[HSEsol] rock-salt ZnO: conduction-band effective mass = 0.22 m_e; vs measured: ZnO (hexagonal, P63mc): electron mass = 0.27 m_e (300 K)
[r²SCAN+rVV10] Ge₂PbCl₇F (space group Cm), keeping the Ge₂SnCl₇F lattice: conduction-band effective mass = 0.89 m_e
[r²SCAN+D3(BJ)-ATM] C₉H₉NO₂ (space group P1̄), under biaxial strain of +2.4% in the (001) plane (remark: doubtful): conduction-band effective mass = 1.61 m_e
[DFT (PBEsol)] BeMg₃Se₂Te₂ (space group Pmm2): conduction-band effective mass = 0.20 m_e
[DFT (PBEsol)] Ca2LaScCu2Se6 (space group Pm) (remark: doubtful): conduction-band effective mass = 0.49 m_e
[LAK] ScTaO₄ (space group P2₁), +4.5% shear, axes [100] and [010] (remark: doubtful): conduction-band effective mass = 2.99 m_e
[optB88-vdW] HgInTeI (space group P3m1), under biaxial strain of -1.6% in the (0001) plane: conduction-band effective mass = 0.11 m_e
[GAM] Hf₂ZrSiS₈ (space group P4̄2m): conduction-band effective mass = 0.50 m_e
[WC] InPO₄ (space group P6₂22): conduction-band effective mass = 0.50 m_e
[r²SCAN+rVV10] α-tetrathiafulvalene (C₆H₄S₄) (space group P2₁/c), pressure: 1 GPa (remark: doubtful): conduction-band effective mass = 1.19 m_e
[DFT (LDA)] Ga₄Al₃Sb₄As₃ (space group Imm2) (remark: doubtful): conduction-band effective mass = 0.05 m_e
[hybrid DFT (HSE06)] BaZnGe₂O₆ (space group R3̄): conduction-band effective mass = 0.40 m_e
[EV93] Sr₃Sc₂O₆ (space group I4/mmm), +4.5% shear, axes [100] and [001]: conduction-band effective mass = 1.47 m_e
[DFT (PBEsol)] SnSi3O8 (space group C2), +4.5% biaxial strain in the (001) plane: conduction-band effective mass = 0.82 m_e
[rev-vdW-DF2] SiCl₃ (space group R3̄), under biaxial strain of -1.6% in the (0001) plane: conduction-band effective mass = 1.39 m_e
[DFT (r2SCAN)] CdCN₂ (space group R3̄m), under biaxial strain of -0.8% in the (0001) plane (remark: doubtful): conduction-band effective mass = 0.69 m_e
[DFT (r2SCAN)] monoclinic Ga2S3 (space group Cc): conduction-band effective mass = 0.28 m_e
[TASK] Ba3Ca2Nb4O15 (space group P3m1): conduction-band effective mass = 1.07 m_e
[TASK] Al₃B₂As₅ (space group I4̄m2): conduction-band effective mass = 0.32 m_e
[DFT (PBEsol)] IrN2 (space group P21/c), -1.5% biaxial strain in the (100) plane: conduction-band effective mass = 1.59 m_e
[MVS] orthopyroxene MgGeO₃: conduction-band effective mass = 0.39 m_e
[hybrid DFT (HSE06)] Sb₃Cl₁₄Br (space group I4/m): conduction-band effective mass = 0.40 m_e
[SCAN] CaN₆ (space group Fddd), under biaxial strain of -3.6% in the (100) plane: conduction-band effective mass = 0.82 m_e
[DFT (r2SCAN)] Sr3SiO (space group Pnma), +4.5% shear strain between [010] and [001]: conduction-band effective mass = 0.19 m_e